formula  symmetry  case  theory  remark  result
gas-phase abstraction Ru(cymene)(chd) + H → Ru(cyclo[C(C(CH3)2)CHCHC(CH3)CHCH])(chd) + H2  -  chd: 1,3-cyclohexadiene, cymene: p-cymene  ωB97X-D3(BJ)  -  Hirshfeld charge on the Ru in the first product 0.33 e; H-H distance (new bond in the second product) 0.76 Å; H-H Mayer bond order (new bond in the second product) 1.00
Mo  Im-3m  Si migration by the vacancy mechanism, path: the lowest for long-range travel, on Mo's site, paired with a vacancy of Mo  r²SCAN  a rival form or path lies close; the same calculation in PBEsol missed its lab check  lowest principal value of the saddle's elastic dipole less the ground state's orientation average (positive if it expands the crystal) -4.6 eV; middle principal value of the saddle's elastic dipole less the ground state's orientation average (positive if it expands the crystal) 0.9 eV; highest principal value of the saddle's elastic dipole less the ground state's orientation average (positive if it expands the crystal) 3.0 eV
aqueous oxidation of the Si-H bond of Si(AsH2)(SiH3)(OH)-H (a cluster model of silicon with arsenic) by peracetic acid  -  3 extra explicit H2O, [etchant] = 1 M, multistep oxidation, not the lowest path found  r²SCAN-D4/SMD//B3LYP-D4  this method missed its lab check  Gibbs energy barrier at 25 °C (largest rise from the reactants or any minimum reached first) 63.4 kJ/mol
a-Si₃N₄ surface bearing 4.3 NH₂ groups and 4.3 NH groups per nm²  -  reaction Mo(NMe2)4 → MoC8H24N4* (in which the surface's N-Si bond parts; Mo(NMe2)4 = tetrakis(dimethylamido)molybdenum), in-plane cell area 1.16 nm², pressure of the gas 10 Pa  transition-state theory on ωB97M-V//r²SCAN+rVV10  r2SCAN+rVV10 missed its lab check on sticking probabilities; a structure isn't fully relaxed; its edge-sharing tetrahedra may be unusually reactive; one patch of a glass that a learned potential made; other bonds change too; the adsorbed and transition states count from slightly different forms of the surface; the slab has a lower form; with estimated vibrations  log10 of the net rate per site in s⁻¹, ignoring competing reactions (150 °C) -8.9; log10 of the net rate per site in s⁻¹, ignoring competing reactions (250 °C) -7.8; log10 of the net rate per site in s⁻¹, ignoring competing reactions (350 °C) -7.0; log10 of the net rate per site in s⁻¹, ignoring competing reactions (450 °C) -6.5
anatase-type TiO₂ doped with 1 Ti-site In and 1 O-site F per 8 formula units  -  lowest arrangement found, stress-free, space group Cmm2, the ideal anatase cell's axes a ≤ b  r²SCAN+rVV10  this method missed its lab check  soft-mode frequency along a 256 cm-1; soft-mode frequency along b 117 cm-1; soft-mode frequency along c 350 cm-1; soft-mode share of the ionic permittivity along a 0.34; soft-mode share of the ionic permittivity along b 0.28; soft-mode share of the ionic permittivity along c 0.56
amorphous In-Ga-Zn-O (In:Ga:Zn = 3:1:1)  -  O atom (bonded to 3 In and 1 Zn; 3.09 Å from the defect) at an O vacancy holding one H (charge -1; as H on metal; the missing O was bonded to 2 In and 1 Zn; nearest metals Ga at 1.1 Å, Zn at 1.8 Å, Zn at 2.0 Å, In at 3.3 Å and Zn at 3.4 Å)  r²SCAN  not checked against measurements; a learned potential made the glass; it may ionize in a larger cell; metals trap two of the electrons, and in HSE06 such forms are almost never as stable as charge +1; without the cell's charged background, about 0.2 eV higher per unit of positive charge; with the core hole its sign may differ  initial-state O 1s binding-energy shift (relative to its element's mean in the defect-free film) -0.06 eV; initial-state O 1s binding-energy shift (relative to the same atom without the defect) 0.16 eV
bare α-Al2O3(0001)  -  reaction Hf(NEtMe)4 → Hf(NEtMe)3* + NEtMe* (dissociative adsorption), 1.37 nm² cell  r²SCAN+rVV10  the saddle may be that of another motion  Bader charge of the reacting O atom at the transition state -1.66 e; Bader charge of the reacting Al atom at the transition state 2.56 e; Bader charge of the reacting Hf atom at the transition state 2.56 e; Bader charge of the reacting N atom at the transition state -1.42 e
bixbyite indium(III) oxide  -  Se atom occupying an O lattice site  r²SCAN with HSE06 band edges  an unsure finite-size correction; the host's gap may be too narrow  transition level above valence band (+4/+2) 1.09 eV; transition level below conduction band (+4/+2) 1.51 eV
gallium antimonide  -  interstitial W atom  r²SCAN+rVV10  this charge state isn't settled  distance from the W atom to its nearest neighbour, Ga (charge +2) 2.62 Å
gas-phase reaction TiCp(NMe2)3 + SiH4 → TiCpH(NMe2)2 + SiH3(NMe2)  -  -  transition-state theory on r²SCAN-D4//PBE0-D3(BJ)  not checked against measurements; a lower saddle may have been missed  log10 of the rate per molecule in s⁻¹ under 100 Pa of the co-reactant (200 °C) -8.4; log10 of the rate per molecule in s⁻¹ under 100 Pa of the co-reactant (300 °C) -6.8; log10 of the rate per molecule in s⁻¹ under 100 Pa of the co-reactant (400 °C) -5.6
clean TiN(100)  -  reaction [C4H10O3Si]H* + Ru(EtCp)2 → [C4H10O3Si]Ru(EtCp)* + EtCpH (Ru(EtCp)2 = bis(ethylcyclopentadienyl)ruthenium) at a full inhibitor layer of butyltrihydroxysilane (bound by Si(nBu)(OH)3 → SiC4H11O3* + ½ H2; 5.6 per nm²), less one molecule per cell,, in-plane cell area 1.78 nm², pressure of the gas 10 Pa  transition-state theory on r²SCAN+rVV10  not checked against measurements; from a constrained structure, not a true saddle; the final products' energy is unknown; with estimated vibrations  log10 of the net rate per site in s⁻¹, ignoring competing reactions (150 °C) -64.8; log10 of the net rate per site in s⁻¹, ignoring competing reactions (250 °C) -52.6; log10 of the net rate per site in s⁻¹, ignoring competing reactions (350 °C) -44.3
Ru(CH3NC(CH3)NCH2)(Me-amd) adsorbed on Ru(0001)  -  Me-amd: N,N'-dimethylacetamidinate  RPBE//rev-vdW-DF2  the same calculation in rev-vdW-DF2 missed its lab check  formation energy (against Ru(s), CH4(g), NH3(g) and H2(g)) 11.91 eV
Al₃Y  P6₃/mmc, #194  yttrium-on-aluminum-site plus aluminum monovacancy pair  r²SCAN  not checked against measurements  migration volume (in the basal plane) 8.1 Å³; Vineyard attempt frequency (in the basal plane) 18 THz; magnitude of the saddle's imaginary frequency (in the basal plane) 4.3 THz
gaseous GaMe3(OH2)⁺  -  doublet, cation of: aquatrimethylgallium  ωB97X-D3(BJ)  -  shortest Ga-C distance (center to ligand) 1.936 Å; longest Ga-C distance (center to ligand) 2.382 Å; Ga-O distance 2.086 Å; smallest C-Ga-C angle 99 degrees; largest C-Ga-C angle 150 degrees; smallest C-Ga-O angle 95 degrees
dissociation of adsorbed Al(C₂H₅)₂ into adsorbed Al(C₂H₅) and C₂H₅ on the Al-terminated Al₃Ti(110) surface  -  -  harmonic transition-state theory on RPBE//rev-vdW-DF2  no saddle, as the path falls straight to the products  log10 of the forward rate constant in s⁻¹ (200 °C) 11.1; log10 of the forward rate constant in s⁻¹ (300 °C) 11.3; log10 of the forward rate constant in s⁻¹ (400 °C) 11.4; log10 of the backward rate constant in s⁻¹ (300 °C, per site at unit coverages) 10.0
pyrrole adsorbed on bare NiSi(010), in the setting Pnma, whose b is the shortest axis  -  molecular adsorbate, areal density 0.89 nm⁻²  r²SCAN+rVV10  the thin slab distorts; the surface is metastable, as it has a lower form  shortest bond from adsorbate C to surface Ni 2.05 Å; shortest bond from adsorbate C to surface Si 1.93 Å; shortest bond from adsorbate N to surface Si 2.00 Å; largest change in C-C bond length on adsorption 0.192 Å; largest change in C-N bond length on adsorption 0.171 Å; largest change in C-H bond length on adsorption 0.018 Å